- Mg5Ir2O5(BO3)2 (space group C2/m): r2SCAN formation energy -2.2 eV per atom
- Cs6FeMo2O10 (space group P-1): r2SCAN+U formation energy -2.0 eV per atom
- PbGeTeSe (space group Pmn21): PBE formation energy -0.3 eV per atom
- Li15Mn7SbO24 (space group C2): r2SCAN+U formation energy -2.2 eV per atom
- Mg2P2O7·2H2O (space group Imm2): r2SCAN formation energy -2.1 eV per atom
- Ca2CoRuO6 (space group R-3): r2SCAN+rVV10 formation energy -2.1 eV per atom
- rubidium tetrachloropalladate (space group I4/mmm): r2SCAN formation energy -1.6 eV per atom
- Cu2MnO4 (space group P21): r2SCAN formation energy -1.3 eV per atom